DFT results

1. Hf7OsO16 [Fm-3m, no. 225]: r²SCAN heat of formation -3.3 eV per atom
2. Ba4Mn3O10 [Cmce]: r²SCAN+U density ρ 6.08 g/cc, energy relative to competing phases -10 meV/atom
3. Zr5Se8 [Cm]: r²SCAN heat of formation -1.5 eV per atom
4. SbXe8I7F56 [I4, no. 79]: HISS computed bandgap energy E_g from HISS 5.31 eV